First-principles data

low-density amorphous structure of InGaZnO4 at 4.75 grams per cubic centimetre, Zn atom (bonded to 4 O at 1.90 to 2.09 Å), quenched structure 2, no defects
functional: HSE06 on r²SCAN geometries
remark: such values missed their lab check; a learned potential made the glass
quadrupole coupling C_Q of ⁶⁷Zn: 23.0 MHz